First-principles data

| Compound | Space group | System | Functional | Remark | Result |
|---|---|---|---|---|---|
| CCHC(C)CHC* dissociation into CCHCCHC* and C* on Ru(10-11) | - | - | optB88-vdW//rev-vdW-DF2 | the same calculation in rev-vdW-DF2 missed its lab check | barrier height from the adsorbed reactant to the transition state 1.67 eV |
| 180° ferroelectric domain wall parallel to (100) in the polar orthorhombic (Pca2_1) phase of ZrO2 | - | with the tetragonal pattern reversed and the polar layers in register, strained across the polar axis by 0% along a and -3% along b | HSE06 on r2SCAN+rVV10 geometries | not checked against measurements | γDW 197.6 mJ/m²; barrier for the whole wall to move one step with oxygen crossing the cation plane 36.6 mJ/m² |
| Zr | P63/mmc | Mo solute | optB86b-vdW on r2SCAN geometries | the same calculation in r2SCAN missed its lab check on differences between solutes; this route is in doubt | equilibrium Ea for diffusion via vacancies, from the ground-state site 2.59 eV |
| thin melt-and-quench SiC overlayer on the (110) surface of CsCl-type RhAl | - | layer of 44 atoms per nm², mean of 2 samples, 100 Å² surface cell | PBEsol + Boltzmann transport | the same calculation in r2SCAN missed its lab check on pure metals; a learned potential made the layer; a wider cell would probably scatter more | diffusivity of surface scattering, 1 - p (0 if perfectly specular) 0.616; Δρ·d per surface, thick-film limit, averaged over current directions 17.07 μΩ cm nm; Δρ·d per surface, thick-film limit, I ∥ [001] 22.16 μΩ cm nm; Δρ·d per surface, thick-film limit, I ∥ [1-10] 11.97 μΩ cm nm |
| gas-phase reaction SiCl2(CO) → SiCl2 + CO | - | - | PBE0-D3(BJ) | not checked against measurements | BDE at 298 K 17.6 kJ mol⁻¹; ΔS(298 K, 1 bar) for the reaction 130 J/(mol K) |
| HfZrO4 | P-1 | magnesium in an interstitial position (Mg_i), an ordered alloy | r2SCAN meta-GGA | the guest may have taken a host atom's site; this charge state isn't settled | Q_Bader(Mg), q = -2 1.74 e |
| amorphous SiO2 with 4.1 OH per 100 Å² of surface | - | tris(tert-butoxy)(hydroxy)silane adsorbed, 1.45 nm² cell | r2SCAN+rVV10 | not checked against measurements; one patch of a glass that a learned potential made; the slab has a lower form | non-dissociative adsorption energy (negative if bound) -1.54 eV |
| amorphous Ta2O5 with 4.7 OH per 100 Å² of surface | - | reaction O-H* + HfCl4 → O-HfCl3* + HCl at a full inhibitor layer of trimethoxy(propyl)silane (bound by Si(nPr)(OMe)3 + H* → SiC5H13O2* + CH4O; 1.6 per nm²), less one molecule per cell,, 1.27 nm² cell | r2SCAN+rVV10 | one patch of a glass that a learned potential made; the slab has a lower form | length of the reacting H–Cl bond in the transition-state structure 1.35 angstrom; length of the reacting Hf–O bond in the transition-state structure 2.23 angstrom; length of the reacting O–H bond in the transition-state structure 1.65 angstrom; length of the reacting Hf–Cl bond in the transition-state structure 2.79 angstrom |
| Al diffusion along the coincidence interface of Cu(111) with Ta-terminated WC-type TaN(0001) | - | matched at 4:3 surface cells, rotated by 30°, TaN strained by -0.6% and -0.6% | RPBE | the same calculation in r2SCAN missed its lab check; an idealized interface | E_seg relative to the most stable bulk Cu site (negative = bound) -0.19 eV |
| the gas-phase dissociative electron attachment e⁻ + ZrFCl3 → ZrCl3⁻ + F | - | - | ωB97M-V//ωB97X-D3(BJ) | not checked against measurements; a ground state's spin is unsure | thermodynamic threshold (T = 0 K) 5.06 eV |
| aqueous cleavage of the Si-F bond of SiF3-F by HO2⁻ (keeping its O-O bond) | - | 3 further explicit waters, etchant at 1 mol/L, associative path | PBE0-D3(BJ)/SMD//B3LYP-D4 | this method missed its lab check | G(reactant complex) − G(separated reactants) at 25 °C 21.7 kJ mol⁻¹; ΔG of the first intermediate (adduct) vs. separated reactants at 25 °C -78.4 kJ mol⁻¹; Gibbs energy at 25 °C of the second transition state, where the silicon–oxygen bond forms, referenced to infinitely separated reactants -56.5 kJ mol⁻¹; free energy of intermediate 2 (an adduct) with respect to the isolated reactants at 25 °C -73.6 kJ mol⁻¹; Gibbs energy ΔG of transition state 3 (involving 3 hydrogen transfers) at 25 °C referenced to the reactants at infinite separation -53.3 kJ mol⁻¹; Int3 adduct free energy vs. free reactants (25 °C) -72.5 kJ mol⁻¹ |
| the gas-phase dissociative ionization e⁻ + dmamp → (CH3)2NCH2C(CH3)2⁺ (rearranged) + O + 2 e⁻ | - | parent molecule: 1-dimethylamino-2-methyl-2-propoxyl radical | CCSD(T)//ωB97X-D3(BJ) | not checked against measurements | thermodynamic threshold (T = 0 K) 9.28 eV |
| the aqueous oxidation of the Si-Si bond of SiH2-SiH2 in the ring SiH2(SiH2)4 (a cluster model of amorphous silicon) by HO2⁻ | - | 3 further explicit waters, etchant at 1 mol/L, an alternative to the lowest path found, multistep oxidation | LC-ωPBE-D3(BJ)/SMD//B3LYP-D4 | this method missed its lab check | effective activation Gibbs energy at 25 °C (maximum rise above the lowest preceding minimum, reactants included) 79.9 kJ mol⁻¹ |
| one W atom replacing In in the vicinity of the bixbyite-type In2O3(001)/amorphous Al2O3 interface | - | 3.7 Å into the bixbyite In2O3 from interface 1 | r2SCAN meta-GGA | one site in one model; one charge is only metastable; the same calculation in HSE06 missed its lab check | ε(+3/+2) above EV of bixbyite In2O3 1.77 eV |
| sinoite (Si2ON2) | - | silver replacing silicon (Ag_Si) | HSE06 hybrid DFT | - | nearest-neighbour distance dNN of Ag (neighbour: O), charge +1 1.92 angstrom; Ag dopant offset from the lattice site at q = +1 0.58 angstrom; nearest-neighbour distance dNN of Ag (neighbour: O), charge 0 1.93 angstrom; Ag dopant offset from the lattice site at q = 0 0.48 angstrom; nearest-neighbour distance dNN of Ag (neighbour: O), charge -1 1.93 angstrom; Ag dopant offset from the lattice site at q = -1 0.49 angstrom |
| Al3Sc | Pm-3m | cleavage on the (100) plane, L12 structure, cut between atomic planes 2.04 Å apart, with Al and Sc outermost on one side and Al on the other | PBEsol on rescaled r2SCAN geometries | not checked against measurements | Griffith work of fracture after relaxation in a 1×1 in-plane cell (both fracture surfaces together) 2.98 J m-2; ideal work of separation W_sep to create two unrelaxed surfaces 3.00 J m-2; critical stress σc for rigid cleavage, estimated at the r²SCAN peak-stress opening 20.8 GPa |
| protonolysis reaction NbF5 + (CH3)2NNH2 → Nb(CH3N(CH3)NH)F4 + HF in the gas phase | - | - | ωB97X-D3(BJ) | - | Nb–F bond distance (reacting bond, first reactant) 1.87 angstrom; Mayer bond order of the first reactant's reacting niobium–fluorine bond 0.93; Nb Hirshfeld charge (first reactant) 1.16 e; length of the hydrogen–nitrogen bond that reacts in the second reactant 1.01 angstrom; MBO of the reacting H–N bond in reactant 2 0.99 |
| antipolar orthorhombic (Pbca) HfO2 co-doped with 12.5 cat.% La and 12.5 cat.% Ta | - | stress-free, one quasi-random Hf24La4Ta4O64 cell | HSE06 on r2SCAN+rVV10 geometries | not checked against measurements; the polar phase is strongly distorted | offset of the highest occupied level from that of the polar Pca2_1 phase, aligned at the anions 0.15 eV; conduction band minimum relative to that of the polar Pca21 phase (aligned at the anions) -0.36 eV |
| initially bare AlN(10-10), after adsorbing 4.3 H per nm² | - | removal of one surface atom as NH3(g), 0.93 nm² cell | r2SCAN+rVV10 | not checked against measurements; an upper bound | ΔE_removal at the most favorable site found, with any ligands drawn from the surface 6.09 eV |
| Mo5Si3 | I4/mcm | Si vacancy, site of multiplicity 4 and symmetry 422 | r2SCAN meta-GGA | - | relaxation volume V_rel calculated with a supercell of 128 lattice sites -5.3 Å^3 |
| beta-Si3N4 | P63/m | O on N's site next to interstitial O, charge 0, spin 1/2, on the N site with 3 Si at a mean 1.73 Å, about Cs symmetry, nucleus: Si with 4 N at 1.73 to 1.77 Å, 2.49 Å from the atom with the most spin | DD-PBE0 on HSE06 geometries | - | Voronoi spin population of the atom -0.005 electrons |
| amorphous 2:1:1 indium-gallium-zinc oxide | - | O atom (bonded to 2 Ga and 2 Zn; 3.14 Å from the defect) at an O vacancy holding one H (charge +1; as H on metal; the missing O was bonded to 2 Ga and 1 Zn; nearest metals Ga at 1.8 Å, Zn at 1.9 Å, Ga at 2.6 Å, Ga at 2.7 Å and Ga at 3.7 Å) | LAK on r2SCAN geometries | such values missed their lab check; a learned potential made the glass | ¹⁷O QCC (C_Q) -3.16 MHz |
| layered hexagonal (held flat) AlN with La on 8.33% of the cation sites | - | clamped to the wurtzite phase's (0001) plane at +2% biaxial strain, one quasi-random Al44La4N48 cell | r2SCAN+rVV10 | - | effective coordination number of aluminum 3.7; mean bond distance of Al to its bonded neighbours 1.872 angstrom; effective coordination number of lanthanum 4.4; mean bond distance of La to its bonded neighbours 2.288 angstrom; effective coordination number of nitrogen 3.5; mean bond distance of N to its bonded neighbours 1.871 angstrom |
| the gas-phase ion-pair formation e⁻ + IrHCl → IrH⁺ + Cl⁻ + e⁻ | - | - | r2SCAN-D4//ωB97X-D3(BJ) | not checked against measurements | thermodynamic threshold (T = 0 K) 8.74 eV |